Calculations on yttrium incorporated on the aluminum sublattice in wurtzite AlN (charge +1, spin 1/2, about Cs symmetry, nucleus: N with 4 Al at 1.85 to 1.91 Å, 2.78 Å from the atom with the most spin, mean of 2 alike) with r2SCAN on HSE06 geometries yield a ¹⁴N nuclear quadrupole coupling constant of 0.17 MHz and a site spin magnetisation (Voronoi-cell integration) of 0.071 electrons.